First-principles data

Crystal; Functional; Remark; Interface separation energy [J/m2]
I4/mcm Hf2Ge(112) on F-43m ZnS(110); r2SCAN+rVV10; this method failed a lab check: work of separation; 2.07